{"formula": "single-layer CuYP2S6 with the CuInP2S6 structure", "case": "P↑, relaxed from a polar initial configuration", "xc": "r²SCAN+rVV10", "remark": "this method missed its lab check; another form is lower than the polar one", "height of the mobile cation above the layer's middle [Å]": 1.260}
{"formula": "a CuInP2S6-type monolayer of AgLaP2S6", "case": "relaxed from a polar start, dipole pointing down", "xc": "r²SCAN+rVV10", "remark": "this method missed its lab check; another form is lower than the polar one", "height of the mobile cation above the layer's middle [Å]": 0.886}